DFT results

compound & symmetry & system & theory & remark & result \\
\hline
cubic Y2O3 & Ia-3, no. 206 & interstitial Ga (Ga_i) diffusion, path: the lowest for long-range travel, charge +1 & HSE06 & a rival form or path lies close; not checked against measurements & lowest principal value of the elastic dipole difference, saddle point minus orientation-averaged ground state (positive = expansive) 2.5 eV; middle principal value of the elastic dipole difference between the transition state and the orientational average of the ground state, positive for expansion 4.4 eV; highest principal value of the activation elastic dipole tensor (saddle point minus orientation-averaged ground state, positive for expansion) 8.6 eV \\
H2 adsorbate on Ir(111) precovered with ethylcyclopentadienyl at an areal density of 1.2 nm⁻² & - & slab cell with a surface area of 1.61 nm² & r2SCAN+rVV10//rev-vdW-DF2 & the same calculation in rev-vdW-DF2 missed its lab check on clean surfaces; the clean surface's cell may differ in width & change in adsorption energy relative to the clean surface (positive = weaker binding) -0.04 eV \\